Calculated properties

formula, symmetry, system, method, result
α-LiAlO2, R-3m, on the lattice of LiNiO2, PBE, mean nearest-neighbor separation 2.003 Å; mean Al-site bond distance (CN = 6) 1.955 Å
As4Ba3Cd2, "C2/m, monoclinic", "ε = -3.6% along [010], all other strain components zero", PBE, mean nearest-neighbor separation 2.891 Å; minimum first-shell coordination distance d_min of Cd 2.728 Å; maximum distance from Cd to its first-shell neighbors 2.851 Å
fergusonite YNbO4, C2/c, "+2.25% uniaxial strain along [001], other dimensions held", PBEsol, mean nearest-neighbor separation 1.956 Å; minimum first-shell coordination distance d_min of Y 2.312 Å; maximum distance from Y to its first-shell neighbors 2.390 Å
tetraphosphorus pentasulfide, "P2_1/m, monoclinic", +5.4% shear deformation between [100] and [010], r2SCAN+D3(BJ), mean nearest-neighbor separation 2.106 Å; minimum first-shell coordination distance d_min of S 2.099 Å; maximum distance from S to its first-shell neighbors 2.128 Å
Mn2Ni4ZnSi, R-3m, on the lattice of Mn2Ni4HgSi, PBEsol, mean nearest-neighbor separation 2.465 Å; mean Zn-site bond distance (CN = 14) 2.694 Å
AsBiGaIn, "Cm, monoclinic", same cell size and shape as InGaAsSb, PBEsol, mean nearest-neighbor separation 2.552 Å; mean Bi-site bond distance (CN = 4) 2.757 Å
Sn3Si5, Pm, on the lattice of Ge3Si5, PBE, mean nearest-neighbor separation 2.328 Å; mean Sn-site bond distance (CN = 4) 2.493 Å
tellurium(I) iodide, -, "2D form, both in-plane lattice constants changed by -0.75%", PBEsol, mean nearest-neighbor separation 2.892 Å; thickness d from the bottommost to the topmost atom 4.607 Å; minimum first-shell coordination distance d_min of I 2.777 Å; maximum distance from I to its first-shell neighbors 3.504 Å
ordered Sr0.5Ca0.5CuO2, "I4/mmm, tetragonal", "+1% equibiaxial strain in (001), other strain components zero", PBE, mean nearest-neighbor separation 2.131 Å; minimum first-shell coordination distance d_min of O 1.978 Å; maximum distance from O to its first-shell neighbors 1.978 Å
ordered Zn0.5Cd0.5Sc2O4, "F-43m, cubic", same cell size and shape as ZnCdIn4O8, r²SCAN, mean nearest-neighbor separation 2.135 Å; mean Sc-site bond distance (CN = 6) 2.159 Å
ordered Ba0.5Ca0.5Si2, "P2/m, monoclinic", same cell size and shape as BaSrSi4, PBEsol, mean nearest-neighbor separation 2.651 Å; mean Ca-site bond distance (CN = 18) 3.629 Å
IMgSbZn, "P3m1, trigonal", same cell size and shape as MgZnAsI, PBEsol, mean nearest-neighbor separation 2.574 Å; mean Sb-site bond distance (CN = 4) 2.548 Å
Co6Ge3NbSi3, "P6mm, hexagonal", +1.5% shear deformation between [0001] and [1-100], PBEsol, mean nearest-neighbor separation 2.351 Å; minimum first-shell coordination distance d_min of Nb 2.522 Å; maximum distance from Nb to its first-shell neighbors 3.146 Å
GeSiW, "Cm, monoclinic", "ε = +3% along [010], all other strain components zero", LDA, mean nearest-neighbor separation 2.592 Å; minimum first-shell coordination distance d_min of W 2.551 Å; maximum distance from W to its first-shell neighbors 2.724 Å
Cl2IPSc2, -, "2D form, both in-plane lattice constants changed by +1.5%", PBEsol, mean nearest-neighbor separation 2.579 Å; thickness d from the bottommost to the topmost atom 8.546 Å; minimum first-shell coordination distance d_min of Cl 2.522 Å; maximum distance from Cl to its first-shell neighbors 2.531 Å
Pd3Co3Si2Ge, Pm, +6.75% shear strain between [001] and [010], PBEsol, mean nearest-neighbor separation 2.298 Å; minimum first-shell coordination distance d_min of Si 2.196 Å; maximum distance from Si to its first-shell neighbors 2.842 Å
AlBiO3, "R3m, rhombohedral", "-3% equibiaxial strain in (0001), other strain components zero", PBE, mean nearest-neighbor separation 1.942 Å; minimum first-shell coordination distance d_min of Al 1.851 Å; maximum distance from Al to its first-shell neighbors 1.947 Å
cubic perovskite potassium zinc trifluoride, -, "ε = -2.4% along [001], all other strain components zero", PBE, mean nearest-neighbor separation 2.208 Å; minimum first-shell coordination distance d_min of F 2.014 Å; maximum distance from F to its first-shell neighbors 2.064 Å
W2SSe3, -, sheet, PBEsol, mean nearest-neighbor separation 2.461 Å; thickness d from the bottommost to the topmost atom 3.400 Å; lattice parameter a 3.240 Å; b-axis length 5.607 Å; mean W-site bond distance (CN = 6) 2.494 Å
Ga3O6Sc, "Cm, monoclinic", "+2.4% equibiaxial strain in (001), other strain components zero", PBEsol, mean nearest-neighbor separation 1.916 Å; minimum first-shell coordination distance d_min of Sc 1.999 Å; maximum distance from Sc to its first-shell neighbors 2.352 Å
NbS4Sn, -, 2D form, PBEsol, mean nearest-neighbor separation 2.490 Å; thickness d from the bottommost to the topmost atom 3.173 Å; lattice parameter a 3.455 Å; b-axis length 6.086 Å; mean Sn-site bond distance (CN = 6) 2.639 Å
WTe3O12, Pm, on the lattice of WMo3O12, rev-vdW-DF2, mean nearest-neighbor separation 1.880 Å; mean Te-site bond distance (CN = 5) 1.959 Å
Al3PSb2, "Imm2, orthorhombic", same cell size and shape as Ga3PSb2, PBEsol, mean nearest-neighbor separation 2.456 Å; mean Al-site bond distance (CN = 4) 2.552 Å
Sc2ZrHfO7, Cmc21, on the lattice of Sc2ZrGeO7, PBE, mean nearest-neighbor separation 2.006 Å; mean Hf-site bond distance (CN = 5) 2.013 Å
rock-salt magnesium monosulfide, "Fm-3m, cubic", "+2.25% equibiaxial strain in (111), other strain components zero", PBEsol, mean nearest-neighbor separation 2.628 Å; minimum first-shell coordination distance d_min of Mg 2.628 Å; maximum distance from Mg to its first-shell neighbors 2.628 Å
TaNb2TiN4, R3m, on the lattice of TaNb2VN4, PBE, mean nearest-neighbor separation 2.164 Å; mean Ti-site bond distance (CN = 6) 2.140 Å
ordered CoCl1.5Br1.5, -, 2D form, PBE, mean nearest-neighbor separation 2.315 Å; thickness d from the bottommost to the topmost atom 2.617 Å; lattice parameter a 6.016 Å; mean Co-site bond distance (CN = 6) 2.330 Å
zinc-blende indium monobismuthide, -, "-2.4% equibiaxial strain in (110), other strain components zero", PBE, mean nearest-neighbor separation 2.917 Å; minimum first-shell coordination distance d_min of In 2.917 Å; maximum distance from In to its first-shell neighbors 2.925 Å
platinum ditelluride, "Fd-3m, cubic", same cell size and shape as SnTe2, LDA, mean nearest-neighbor separation 2.674 Å; mean Pt-site bond distance (CN = 6) 2.674 Å
ordered MoS1.5Se0.5, "R3m, rhombohedral", "-3% equibiaxial strain in (0001), other strain components zero", PBE+D3(BJ), mean nearest-neighbor separation 2.401 Å; minimum first-shell coordination distance d_min of S 2.375 Å; maximum distance from S to its first-shell neighbors 2.386 Å
Ge2SbScTe5, "P3m1, trigonal", +2.25% shear deformation between [11-20] and [0001], rev-vdW-DF2, mean nearest-neighbor separation 2.922 Å; minimum first-shell coordination distance d_min of Ge 2.899 Å; maximum distance from Ge to its first-shell neighbors 3.118 Å
palladium monoselenide, "P4_2/m, tetragonal", "ε = -3.6% along [110], all other strain components zero", PBEsol, mean nearest-neighbor separation 2.408 Å; minimum first-shell coordination distance d_min of Se 2.402 Å; maximum distance from Se to its first-shell neighbors 2.431 Å